Relaxed structures from a DFT study of the aqueous cleavage of the W-O bond of WO2(OH)-OWO2OH (a cluster model of WO3) by water; 4 further explicit waters, hydrolysis

They can include metastable forms and fragments. Learned potentials proposed many of the starting structures.

The reactants' complex (12 H, 12 O and 2 W atoms, singlet), relaxed in B3LYP-D4 in a continuum of water:
26
pbc="F F F"
O -0.776 -3.329 -1.566
W -0.417 -2.08 -0.421
O -1.774 -2.107 0.678
O 0.918 -2.663 0.866
O -0.663 -0.408 -1.221
W -0.005 1.418 -1.492
O 1.674 0.963 -1.7
O -0.586 1.684 -3.104
O 0.153 3.287 -1.028
O 2.333 -0.321 1.525
O -2.125 0.449 1.664
O -2.15 1.74 -0.687
O 1.63 -1.747 -1.438
O 0.329 1.284 0.777
H 0.563 -3.02 1.697
H 0.443 3.476 -0.121
H 3.094 -0.211 0.933
H 1.965 -1.204 1.303
H -2.134 -0.517 1.477
H -2.66 0.592 2.459
H -2.316 1.3 0.19
H -2.371 2.678 -0.564
H 1.854 -0.792 -1.565
H 2.393 -2.155 -0.997
H -0.461 0.99 1.288
H 1.088 0.691 1.048

The products' complex (12 H, 12 O and 2 W atoms, singlet), relaxed in B3LYP-D4 in a continuum of water:
26
pbc="F F F"
O -1.755 -1.965 1.041
W -1.595 -0.314 1.656
O -2.179 0.817 0.428
O -2.626 -0.06 3.233
O 0.113 -0.011 1.951
W 1.232 -2.855 -1.19
O 0.168 -3.461 0.208
O 1.912 -4.233 -1.997
O 0.251 -1.951 -2.313
O -0.955 0.523 -2.094
O 2.149 0.595 0.359
O 2.645 -1.802 -0.584
O 0.806 2.129 -1.267
O -0.835 3.246 0.36
H -2.418 -0.563 4.039
H -0.604 -2.889 0.549
H -0.573 -0.383 -2.162
H -1.428 2.46 0.439
H 2.888 0.998 0.843
H -1.496 0.523 -1.272
H 2.49 -0.862 -0.246
H 1.437 0.403 1.033
H 1.408 1.578 -0.666
H 0.131 1.448 -1.69
H 0.213 2.679 -0.634
H -1.382 3.949 -0.024

The products' complex (12 H, 12 O and 2 W atoms, singlet), relaxed in B3LYP-D4 in a continuum of water:
26
pbc="F F F"
O -2.196 -3.123 -1.309
W -0.782 -2.186 -0.935
O -1.06 -0.626 -1.689
O -1.185 -1.728 0.882
O 0.391 -3.016 -2.248
W 0.352 2.007 1.297
O -1.32 1.611 -0.26
O -0.105 0.493 2.034
O 1.592 2.644 2.324
O 1.322 -1.42 -0.311
O 0.148 -3.97 0.276
O -1.038 3.216 1.898
O 1.434 1.203 -0.128
O 0.659 3.797 -0.172
H -0.751 -0.95 1.309
H -1.484 2.337 -0.882
H 1.326 -2.763 -2.205
H -0.011 4.496 -0.083
H 0.276 -4.793 -0.224
H 1.643 -1.774 0.533
H -1.927 3.098 1.528
H -0.332 -4.211 1.085
H 2.157 1.703 -0.537
H 1.398 -0.424 -0.247
H -1.209 0.791 -0.816
H 0.704 3.588 -1.12

The reactants' complex (12 H, 12 O and 2 W atoms, singlet), relaxed in B3LYP-D4 in a continuum of water:
26
pbc="F F F"
O 0.117 -2.419 1.611
W 0.305 -2.142 -0.106
O 1.819 -2.896 -0.503
O -0.916 -3.518 -0.728
O 0.89 -0.317 -0.047
W 1.212 1.444 -0.715
O 2.931 1.407 -0.927
O 0.57 1.153 -2.325
O 1.035 3.372 -0.603
O -0.074 -0.004 3.003
O 0.029 -1.513 -2.328
O -1.156 1.625 -0.124
O -1.751 -1.032 -0.048
O 1.236 1.724 1.518
H -0.793 -3.881 -1.619
H 0.172 3.769 -0.409
H 0.311 -0.118 3.885
H -0.022 -0.892 2.581
H -0.836 -1.719 -2.716
H 0.174 -0.544 -2.478
H -1.331 2.026 0.745
H -1.68 2.139 -0.762
H -1.652 -0.051 -0.101
H -2.365 -1.287 -0.754
H 0.747 1.061 2.1
H 1.029 2.613 1.847
